compound & space group & system & functional & remark & result \\
\hline
EuHCl & P4/nmm & -0.5% uniaxial strain along [110] & PET-OMat-S (machine-learned potential) & - & E(ε) − E(0) 0.097 meV per atom; tension-positive uniaxial stress -0.337 GPa \\
L12 CrPt₃ & - & (110) biaxial strain, ε = -1.5% & CHGNet 0.3.0 (machine-learned potential) & - & E(ε) − E(0) 3.513 meV per atom; mean in-plane stress σ∥ (positive = tensile) -2.419 GPa \\
Ga5AlAs4Sb2 & P3m1 & +1.2% biaxial strain in the (0001) plane & PBEsol & - & E(ε) − E(0) 2.868 meV per atom; mean in-plane stress σ∥ (positive = tensile) 1.642 GPa \\
MgScTi4Ni6 & I4/mmm & -2.4% uniaxial strain along [110] & MACE-MPA-0 (machine-learned potential) & - & E(ε) − E(0) 1.886 meV per atom; tension-positive uniaxial stress -1.742 GPa \\
Nb₇Sn & I4/mmm & +2.4% biaxial (110) strain at constant perpendicular cell length & MACE-MPA-0 (machine-learned potential) & - & E(ε) − E(0) 23.87 meV per atom; mean in-plane stress σ∥ (positive = tensile) 8.015 GPa \\
tetragonal BaTiO3 & P4mm & -1.2% uniaxial strain along [110] & PBEsol & - & E(ε) − E(0) 1.642 meV per atom; tension-positive uniaxial stress -3.342 GPa \\
CuHg₂AlSe₄ & Cm & uniaxially strained by +2% along [001] & r2SCAN & - & E(ε) − E(0) 0.735 meV per atom; tension-positive uniaxial stress 0.122 GPa \\
MgCdHg2Se4 & P3m1 & -2% biaxial strain in the (0001) plane & r2SCAN & - & E(ε) − E(0) 6.134 meV per atom; mean in-plane stress σ∥ (positive = tensile) -1.674 GPa \\
TaCo₂ & Fd3̄m & (001) biaxial strain, ε = -1.5% & EAM (force field) & - & E(ε) − E(0) 4.635 meV per atom; mean in-plane stress σ∥ (positive = tensile) -3.863 GPa \\
Sc₃InAl₂N₆ & Amm2 & uniaxially strained by -1.2% along [010] & r2SCAN & - & E(ε) − E(0) 1.518 meV per atom; tension-positive uniaxial stress -3.659 GPa \\
PtNi₄Al₅ & P4/m & -3% biaxial (001) strain at constant perpendicular cell length & SevenNet-l3i5 (machine-learned potential) & - & E(ε) − E(0) 24.94 meV per atom; mean in-plane stress σ∥ (positive = tensile) -11.32 GPa \\
Ga6P2AsSb3 & P3m1 & +2% biaxial strain in the (0001) plane & PET-MAD-S 1.6 (machine-learned potential) & - & E(ε) − E(0) 7.802 meV per atom; mean in-plane stress σ∥ (positive = tensile) 2.440 GPa \\
TiIn₂AlO₆ & R3 & +2% biaxial (0001) strain at constant perpendicular cell length & MACE-MPA-0 (machine-learned potential) & - & E(ε) − E(0) 11.37 meV per atom; mean in-plane stress σ∥ (positive = tensile) 7.774 GPa \\
orthorhombic tridymite (SiO₂) & C222₁ & [001], [100] shear strain component = +1.8% & PBEsol+D3 & - & E(ε) − E(0) 0.348 meV per atom; σ_shear 0.458 GPa \\
Nb₂Co₂In & P4/mbm & uniaxially strained by -1.5% along [100] & SevenNet-0 (machine-learned potential) & - & E(ε) − E(0) 1.247 meV per atom; tension-positive uniaxial stress -1.735 GPa \\
Sr₂Bi₂O₂Se₃ & C2/m & (001) biaxial strain, ε = +3% & MACE-MPA-0 (machine-learned potential) & - & E(ε) − E(0) 11.76 meV per atom; mean in-plane stress σ∥ (positive = tensile) 2.214 GPa \\
Heusler MnCo₂Si & - & (001) biaxial strain, ε = -1.2% & PET-OMat-S (machine-learned potential) & - & E(ε) − E(0) 2.359 meV per atom; mean in-plane stress σ∥ (positive = tensile) -2.694 GPa \\
Ti₃Pt₃Ge₂Si & Imm2 & +1.6% biaxial (001) strain at constant perpendicular cell length & MACE-MPA-0 (machine-learned potential) & - & E(ε) − E(0) 9.740 meV per atom; mean in-plane stress σ∥ (positive = tensile) 5.293 GPa \\
K₂TlPO₄ & Imm2 & +1.5% biaxial (001) strain at constant perpendicular cell length & MACE-MPA-0 (machine-learned potential) & - & E(ε) − E(0) 2.003 meV per atom; mean in-plane stress σ∥ (positive = tensile) 1.123 GPa \\
Ta4FeP & P4/mcc & -1.2% biaxial strain in the (001) plane & SevenNet-l3i5 (machine-learned potential) & - & E(ε) − E(0) 1.944 meV per atom; mean in-plane stress σ∥ (positive = tensile) -1.623 GPa \\
Au₃InBi & P3m1 & (0001) biaxial strain, ε = +2% & PET-OMat-S (machine-learned potential) & - & E(ε) − E(0) 3.798 meV per atom; mean in-plane stress σ∥ (positive = tensile) 1.262 GPa \\
GaB₃N₂P₂ & - & isolated sheet, in-plane uniaxial ε = +2%, ⊥ shortest lattice translation & PBEsol & - & E(ε) − E(0) 4.628 meV per atom; σ2D (uniaxial, tensile positive) 3.703 N/m \\
CsCl-type RhIn & - & uniaxially strained by +1% along [111] & SevenNet-l3i5 (machine-learned potential) & - & E(ε) − E(0) 0.643 meV per atom; tension-positive uniaxial stress 1.184 GPa \\
RuPtP & F-43m & +1% biaxial strain in the (110) plane & PET-OMAD-S (machine-learned potential) & - & E(ε) − E(0) 2.722 meV per atom; mean in-plane stress σ∥ (positive = tensile) 2.983 GPa \\
Mn₄CoPtNi₄ & P4/m & (001) biaxial strain, ε = +2% & CHGNet 0.3.0 (machine-learned potential) & not the ground state & E(ε) − E(0) 0.532 meV per atom; mean in-plane stress σ∥ (positive = tensile) 0.108 GPa \\
Hf4Fe4Cu2Rh2AlIn3 & Fmm2 & +1% biaxial strain in the (001) plane, other dimensions held & CHGNet 0.3.0 (machine-learned potential) & - & E(ε) − E(0) 2.688 meV per atom; mean in-plane stress σ∥ (positive = tensile) 2.784 GPa \\
SnGeO₄ & Cmmm & (100) biaxial strain, ε = -2.4% & CHGNet 0.3.0+D3(BJ) (machine-learned potential) & - & E(ε) − E(0) 17.87 meV per atom; mean in-plane stress σ∥ (positive = tensile) -11.29 GPa \\
Ga3Al3P4N2 & P3m1 & -1.2% biaxial strain in the (11-20) plane & r2SCAN & - & E(ε) − E(0) 3.626 meV per atom; mean in-plane stress σ∥ (positive = tensile) -2.913 GPa \\
PbZrO₃ & R3̄ & uniaxially strained by +1.5% along [0001] & SevenNet-0 (machine-learned potential) & - & E(ε) − E(0) 0.140 meV per atom; tension-positive uniaxial stress 0.135 GPa \\
WMo₂S₂Se₄ & Cm & -3.6% biaxial (001) strain at constant perpendicular cell length & PET-OMAD-S+D3(BJ) (machine-learned potential) & - & E(ε) − E(0) 32.49 meV per atom; mean in-plane stress σ∥ (positive = tensile) -8.992 GPa \\
LiAlSe₂ & I4̄2d & uniaxially strained by -0.8% along [100] & PET-OMAD-S (machine-learned potential) & - & E(ε) − E(0) 0.150 meV per atom; tension-positive uniaxial stress -0.266 GPa \\
YbNi2As2 & I4/mmm & +2% biaxial strain in the (100) plane, other dimensions held & r2SCAN & - & E(ε) − E(0) 9.630 meV per atom; mean in-plane stress σ∥ (positive = tensile) 4.575 GPa \\